Calculated properties

| compound | symmetry | system | method | theoretical bandgap [eV] |
|---|---|---|---|---|
| BiSb3Se6 | Pmn2_1 | - | HSE06+D3(BJ) | 1.24 |
| SrZn2As2 | P-3m1 | with the lattice vectors of SrZn2P2 | HSE06@PBE | 1.27 |
| ordered Mg0.25Cd0.75Te | P3m1 | - | HSE | 1.84 |
| AgCuHgGeSe4 | I-4 | (100) biaxial strain, ε = -0.5% | HISS | 0.92 |
| Y3CuZn2 | P-3m1 | with the lattice vectors of Y3AuZn2 | HSE | 0.00 |
| BeZn2CdSe4 | P-42m | on the lattice of BeZn2CdS4 | HSE | 3.07 |
| In2Ga4AlP7 | Imm2 | - | r2SCAN+D3(BJ)-ATM | 1.65 |
| Mg2SiGeN4 | Pc | - | LMBJ | 4.86 |
| PbGeSnSSe2 | Amm2 | - | B1WC | 0.50 |
| CsAcF4 | P4/mmm | - | GGA-PBEsol | 6.17 |
| Zn4Cu2Ga | I4/mmm | - | r²SCAN | 0.00 |
| HfTiVN3 | P3m1 | (0001) biaxial strain, ε = +1.6% | HSE | 0.00 |